First-principles data

Boltzmann equation in r2SCAN+rVV10 run on ordered Mg0.25Cd0.75Se [#215] finished: r2SCAN BTE coherent share of κ_lat at 300 K = 3.39 %, κL,max/κL,min at 300 K (r2SCAN, BTE) = 1.00, minimum principal component of κph(300 K) from the BTE at the r²SCAN level = 4.73 W/m·K, mean ratio of phonon line width to phonon frequency at 300 K (DFT-BTE, r2SCAN) = 1.88 %, average κ_lat (r2SCAN+vdW, 300 K) = 4.73 W/m·K
Boltzmann equation in r2SCAN+rVV10 run on Mo3Se3I [#148] finished: r2SCAN BTE coherent share of κ_lat at 300 K = 2.55 %, mean ratio of phonon line width to phonon frequency at 300 K (DFT-BTE, r2SCAN) = 1.31 %
Boltzmann equation in r2SCAN run on KSmO2 [#166] finished: r2SCAN BTE coherent share of κ_lat at 300 K = 2.00 %, κL,max/κL,min at 300 K (r2SCAN, BTE) = 2.67, r2SCAN phonon thermal conductivity κph in the direction of poorest heat conduction at 300 K = 3.49 W/m·K, mean ratio of phonon line width to phonon frequency at 300 K (DFT-BTE, r2SCAN) = 2.30 %, average lattice thermal conductivity at 300 K from the Boltzmann transport equation with r2SCAN = 7.36 W/m·K
Boltzmann equation in r2SCAN+rVV10 run on PbSb2O6-type CaSb2O6 [P-31m] finished: r2SCAN BTE coherent share of κ_lat at 300 K = 1.65 %, κL,max/κL,min at 300 K (r2SCAN, BTE) = 2.60, minimum principal component of κph(300 K) from the BTE at the r²SCAN level = 6.67 W/m·K, mean ratio of phonon line width to phonon frequency at 300 K (DFT-BTE, r2SCAN) = 0.84 %, average κ_lat (r2SCAN+vdW, 300 K) = 13.8 W/m·K